intermetallic Zr$_{4}$PtAl (332) surface in I422, tetragonal / r²SCAN / specific surface energy: 1.8 J/m²
NbPt in Pmma, (001) surface / r²SCAN / specific surface energy: 2.1 J/m²
intermetallic Fe$_{2}$HfAl (210) surface in Fm$\bar{3}$m, cubic / r²SCAN / specific surface energy: 2.1 J/m²
dimorphite (As$_{4}$S$_{3}$), (031) facet / r2SCAN+rVV10 / specific surface energy: 0.2 J/m²
La3Pd4 in R-3, (02-21) surface / r²SCAN / specific surface energy: 1.0 J/m²
ThFe2Si2 in I4/mmm, (104) surface / r²SCAN / specific surface energy: 1.6 J/m²
Ag16Zn8CoSn7Te8S24 in Cm, (110) surface / r2SCAN+rVV10 / specific surface energy: 0.6 J/m²
TaMn3 in P3m1, (11-20) surface / r²SCAN / specific surface energy: 2.2 J/m²
rubidium cadmium bromide RbCdBr$_{3}$ in Pnma, orthorhombic, (012) facet / r2SCAN+rVV10 / specific surface energy: 0.3 J/m²
intermetallic ZrPdGa$_{2}$ (013) surface in Pnma, orthorhombic / r²SCAN / specific surface energy: 1.7 J/m²
zirconium gallium carbide Zr$_{5}$Ga$_{3}$C in P6$_{3}$/mcm, hexagonal, (10$\bar{1}$0) facet / r²SCAN / specific surface energy: 1.7 J/m²
molybdenum manganese boride Mo$_{3}$MnB$_{4}$ in Pmm2, orthorhombic, (013) facet / r²SCAN / specific surface energy: 2.9 J/m²
Ti6Ni16Si7 in Fm-3m, (110) surface, no spin / r²SCAN / specific surface energy: 2.3 J/m²
sodium zinc germanide NaZnGe in Imm2, orthorhombic, (031) facet / r²SCAN / specific surface energy: 0.5 J/m²
Ta3Ru5B2 in P4/mbm, (310) surface / r²SCAN / specific surface energy: 3.2 J/m²
BRh$_{3}$Sb (10$\bar{1}$0) surface in P6$_{3}$/m, hexagonal / r²SCAN / specific surface energy: 1.5 J/m²
intermetallic ZnSnBi$_{2}$ (111) surface in I$\bar{4}$2d, tetragonal / r2SCAN+rVV10 / specific surface energy: 0.6 J/m²
rhombohedral F$_{3}$Fe (11$\bar{2}$0) surface in R$\bar{3}$c, rhombohedral / r2SCAN+U / specific surface energy: 0.8 J/m²
zinc molybdenum oxide Zn$_{3}$Mo$_{2}$O$_{9}$ in P2$_{1}$/m, monoclinic, (101) facet / r²SCAN / specific surface energy: 0.4 J/m²
Li2BaMg(PO4)2 in P-3, (01-11) surface / r²SCAN / specific surface energy: 0.8 J/m²
calcium niobium oxide CaNbO$_{3}$ in Pnma, orthorhombic, (100) facet / r2SCAN+rVV10 / specific surface energy: 1.6 J/m²
Ag$_{2}$BaKPo$_{4}$ (107) surface in I4mm, tetragonal / r²SCAN / specific surface energy: 0.3 J/m²
intermetallic Mg$_{3}$Ag$_{4}$Sn (001) surface in P4/mmm, tetragonal / r²SCAN / specific surface energy: 0.9 J/m²
gadolinium nickel oxide GdNi$_{7}$O$_{12}$ in Im$\bar{3}$, cubic, (301) facet / r²SCAN / specific surface energy: 1.8 J/m²
Cr3Ir7 in C2/m, (11-1) surface / r²SCAN / specific surface energy: 3.0 J/m²
inverse spinel Al$_{2}$MgO$_{4}$ (110) surface in P4$_{1}$22, tetragonal / r²SCAN / specific surface energy: 1.5 J/m² [lab value: Al2MgO4 (spinel, Fd-3m): mean surface energy 1.8 J/m² (surface enthalpy, average over faces, derived indirectly, oxide melt solution calorimetry)]
LaNi$_{4}$O$_{12}$Sb$_{3}$ (11$\bar{1}$) surface in P1, triclinic / r²SCAN / specific surface energy: 1.1 J/m²
zinc beryllium selenide Zn$_{3}$BeSe$_{4}$ in P$\bar{4}$3m, cubic, (310) facet / r2SCAN+rVV10 / specific surface energy: 0.8 J/m²
magnesium copper arsenide MgCuAs in Pnma, orthorhombic, (410) facet / r2SCAN+rVV10 / specific surface energy: 0.8 J/m²
intermetallic CoCu (10$\bar{1}$4) surface in R$\bar{3}$m, rhombohedral / r²SCAN / specific surface energy: 2.1 J/m²
tungsten indium aluminum antimonide WIn$_{3}$Al$_{8}$Sb$_{12}$ in P1, triclinic, (10$\bar{1}$) facet / r2SCAN+rVV10 / specific surface energy: 0.7 J/m²
lithium barium nitride LiBaN in Pnma, orthorhombic, (100) facet / r²SCAN / specific surface energy: 0.3 J/m²